{"compound": "orthorhombic ordered Ga₀.₈Al₀.₂P", "space_group": "Imm2", "system": "(1 0 0) face, 7.8 Å thick film", "method": "DFT-PBEsol", "electron affinity χ [eV]": 4.20}
{"compound": "Sn3S3Te2Se", "system": "sheet", "method": "DFT-PBEsol", "remark": "doubtful", "electron affinity χ [eV]": 5.63}
{"compound": "4H-SiC", "system": "(101̄0) face, slab thickness 8.0 Å, H-passivated", "method": "DFT-PBE", "electron affinity χ [eV]": 2.28}
{"compound": "ordered Hf₀.₈Zr₀.₂S₂", "system": "2D sheet", "method": "DFT-PBE", "electron affinity χ [eV]": 5.09}
{"compound": "orthorhombic Li₂HOI", "space_group": "Pnma", "system": "(0 0 1) face, 6.5 Å thick film", "method": "DFT-r2SCAN", "electron affinity χ [eV]": 1.68}
{"compound": "PbTiBr6", "space_group": "R3", "system": "sheet, 2 layers", "method": "DFT (LDA)", "remark": "doubtful", "electron affinity χ [eV]": 5.51}
{"compound": "rhombohedral Sb₂Se₂Te", "space_group": "R3m", "system": "2D sheet, 2 layers thick", "method": "DFT-PBE", "remark": "doubtful", "electron affinity χ [eV]": 3.98}
{"compound": "orthorhombic AlOCl", "space_group": "Pmmn", "system": "2D sheet, 2 layers thick", "method": "PBE+D3", "electron affinity χ [eV]": 2.13}
{"compound": "tetragonal Ba₂S₃", "space_group": "I4₁md", "system": "(1 1 0) face, 8.3 Å thick film", "method": "rSCAN", "electron affinity χ [eV]": 2.22}
{"compound": "Ga2AlBAs4", "space_group": "P3m1", "system": "(11-20) surface, 9.6 Å film", "method": "DFT-r2SCAN", "electron affinity χ [eV]": 4.10}
{"compound": "orthorhombic Sb₂Se₃", "space_group": "Pnma", "system": "2D sheet, 3 layers thick", "method": "PBE+D3", "electron affinity χ [eV]": 4.49, "measured": "Sb2Se3 (Pnma): electron affinity 4.15 eV"}
{"compound": "Li₂Te", "system": "slab cut parallel to the (111) plane, roughly 11 Å in thickness, outermost Li sites occupied by Cu", "method": "DFT-PBE", "electron affinity χ [eV]": 4.06}
{"compound": "tetragonal Cs₂NiO₂", "space_group": "I4/mmm", "system": "(1 1 0) face, 12.3 Å thick film", "method": "PBE+U", "electron affinity χ [eV]": 1.09}
{"compound": "orthorhombic ordered W₀.₅Mo₀.₅S₂", "space_group": "Pmma", "system": "2D sheet, 3 layers thick", "method": "PBE+D3(BJ)", "electron affinity χ [eV]": 4.22}
{"compound": "monoclinic Sn₃SSe₅", "space_group": "Cm", "system": "2D sheet, 1 monolayer", "method": "r2SCAN+D3(BJ)", "remark": "doubtful", "electron affinity χ [eV]": 5.16}
{"compound": "monoclinic ordered Ge₀.₄Si₀.₆", "space_group": "C2/m", "system": "(0 0 1) face, slab thickness 10.6 Å, H-passivated", "method": "PBE0@PBE", "electron affinity χ [eV]": 3.03}